First-principles data

r²SCAN predicts that monoclinic VNi5 [C2/m, No. 12] has an elastic constant C46 of 0.0 GPa.
r²SCAN predicts that monoclinic AgTi4S8 [C2/m, No. 12] has an elastic constant C44 of 10.0 GPa, an elastic constant C55 of 9.5 GPa, an elastic constant C66 of 54.0 GPa, an elastic constant C15 of 0.8 GPa, an elastic constant C25 of -1.8 GPa and an elastic constant C35 of -0.7 GPa.
r²SCAN predicts that CrCo2Ni6 [Fmmm] has an elastic constant C44 of 148 GPa, an elastic constant C55 of 151 GPa and an elastic constant C66 of 158 GPa.
r²SCAN gives SrPdSn3 [I4mm] an elastic constant C11 of 83.0 GPa, an elastic constant C12 of 51.3 GPa, an elastic constant C13 of 54.1 GPa, an elastic constant C33 of 90.4 GPa, an elastic constant C44 of 21.8 GPa and an elastic constant C66 of 24.3 GPa.